Computed values

Formula	Theory	Remark	ρ [g/cm3]
melt-quenched amorphous SbTeSe (atomic ratio Sb:Te:Se = 11:59:30)	r²SCAN+rVV10	a learned potential made the glass	5.50